- substitutional fluorine impurity (F_O) in an amorphous oxide of Ga and Zn in the atomic ratio 1:2, for E_F at the conduction band minimum and ½F₂ and ½O₂ reservoirs, at the oxygen site formerly bound to gallium at 1.83 and 1.85 Å and zinc at 1.99 Å: DD-PBE0 (remark: a learned potential made the glass; not checked against measurements; one site in one model) formation energy (charge +1) 0.54 eV, formation energy (charge -1) 0.52 eV
- polar o-phase (Pca21) Hf₀.₅Zr₀.₅O₂ (111) film with 5 layers of metal ions and vacuum on both sides, polarization along the c axis, alternating Hf/Zr layers, per 45 Å² surface cell: 4 adsorbed H₂O per side, 1 H⁺ moved from the positive to the negative side: one-shot HSE06 on r²SCAN+rVV10 orbitals and geometries (remark: not checked against measurements; some molecules are loosely bound and turn easily; sensitive to the arrangement of H; the k-mesh can miss a band edge) ionisation energy (polarization's positive face) 6.75 eV, ionisation energy (polarization's negative face) 6.07 eV, electron affinity (polarization's positive face) 1.19 eV, electron affinity (polarization's negative face) 0.51 eV, computed band gap (counting any surface states) 5.56 eV
- a-SiO₂ with an OH site density of 4.1 sites/nm², reaction O-H* + Ru(EtCp)(NC4H4) → O-Ru(NC4H4)* + EtCpH (Ru(EtCp)(NC4H4) = (ethylcyclopentadienyl)(pyrrolyl)ruthenium), simulation cell cross-section 1.45 nm²: HSE06-D3(BJ)//r²SCAN+rVV10 (remark: r2SCAN+rVV10 missed its lab check on barriers; a lower path may exist; one patch of a glass that a learned potential made; the adsorbed and transition states count from slightly different forms of the surface; the reference surface relaxed to a lower form; the slab has a lower form) activation barrier (from the adsorbed state) 2.15 eV
- the reaction NH3* → NH2* + H* on Mo(110) precovered with 12.5 CO per nm², 1.12 nm² cell: rev-vdW-DF2 (remark: not checked against measurements; the products may have a lower form, or attract) reaction energy (each species adsorbed separately) 0.25 eV
- gaseous NI2, name: nitrogen diiodide: ωB97M-V//ωB97X-D3(BJ) (remark: spin-contaminated) I 5p share of the orbital emptied by vertical ionization 52 %, N 2p share of the orbital emptied by vertical ionization 48 %, root-mean-square radius of the orbital emptied by vertical ionization 1.8 Å
- monoclinic (P21/c) Hf0.5Zr0.5O2 with Ge on 18.8% of the cation sites, stress-free, one quasi-random Hf13Zr13Ge6O64 cell: DFT (PBEsol) (remark: not checked against measurements) mean optical permittivity 5.04
- OH(ads) on O-precovered Ir(111) with an O areal density of 9.7 × 10^14 cm⁻², cell cross-section 1.03 nm^2: rev-vdW-DF2 (remark: the layer rearranges into a higher form than its reference, and a lower one may exist; the search may have missed a lower arrangement of the layer) shortest bond from adsorbate O to surface Ir 1.97 Å, O-H bond length within the adsorbate 0.98 Å
- Au adatom on bare AlN(101̄0): r²SCAN+rVV10 (remark: this method missed its lab check on metal adatoms) adsorption energy from the free atom (negative if bound) -2.431 eV
- cubic BP, point defect C_P, q = -1, no scattering by free electrons or holes: r²SCAN + T-matrix and Boltzmann transport (remark: this method missed its lab check on dopants that give free carriers) lattice thermal conductivity at 300 K (1e17 defects/cm³) 473 W/(m K), lattice thermal conductivity at 300 K (1e18 defects/cm³) 471 W/(m K), lattice thermal conductivity at 300 K (1e19 defects/cm³) 456 W/(m K), lattice thermal conductivity at 300 K (1e20 defects/cm³) 365 W/(m K), lattice thermal conductivity at 300 K (1e21 defects/cm³) 184 W/(m K)
- gaseous SbOF2⁺, triplet, cation of: difluorooxoantimony: PBE0-D3(BJ)//ωB97X-D3(BJ) (remark: a ground state's spin is unsure) electronic energy of the singlet relative to the triplet 0.08 eV
- CH₂CHCH(a) → CHCHCH(a) + H(a) on the Co(0001) facet: rev-vdW-DF2 (remark: this method missed its lab check) activation barrier from the adsorbed reactant 0.41 eV
- H_i in a stack of amorphous SiO₂ between Mo(110) electrodes at 1.8 excess O per square nanometre, distance 7.1 Å to the electrode's outermost atomic plane, interface 1, in the a-SiO₂ layer, 8.9×10¹³ cm⁻²: DFT (r2SCAN) (remark: one site in one model; includes a wider rearrangement of the stack; only one void was searched; not checked against measurements) formation energy at the electrode's Fermi level (against H2 molecules) 1.01 eV
- Hf(NEtMe)4 adsorbed on hydroxylated monoclinic HfO2(-111), with 2.3 terminal OH and 2.3 bridging OH per nm², intact molecule, surface coverage 0.76 nm^-2: r²SCAN+rVV10 net Bader charge on the adsorbate 0.10 e, vacuum level shift on adsorption -0.59 eV
- aqueous conversion of [Sb(C6H6O7)(OH)] (distorted seesaw, singlet, ligand bound by 1 alcohol O and 2 carboxyl O, protonated at carboxyl O ×2) to [Sb(C6H5O7)(H2O)] (seesaw, singlet, ligand bound by 1 alcohol O and 2 carboxyl O, protonated at carboxyl O), balanced by liquid water; ligand, in any protonation state: citrate: LC-ωPBE-D3(BJ)/SMD//B3LYP-D4 with no outer waters (remark: not checked against measurements) standard Gibbs energy change at 25 °C 7.2 kJ/mol
- bare NiAl(110), C atom (bonded to H, N and 2 C; one of 2 alike) of intact adsorbed SiH3(NiPr2), coverage 1.08 per nm²: RPBE ΔSCF on r²SCAN+rVV10 geometries (remark: its lab check passed, but had no case like this; partly dissociated, with a bond stretched by over 18%; the hole is probably overscreened in this small cell) core-level C 1s binding energy (from the Fermi level, calibrated to one measured line) 285.71 eV
- the reaction Al(N(CH3)2)3* + Co(tmeda)Cl2* → Al(N(CH3)2)3Cl* + Co(tmeda)Cl* on Al/Co-terminated CoAl(110), tmeda: tetramethylethylenediamine: RPBE//rev-vdW-DF2 (remark: this method puts whole depositions too far uphill; may include the slab's own magnetism) reaction energy (each species adsorbed separately) 0.09 eV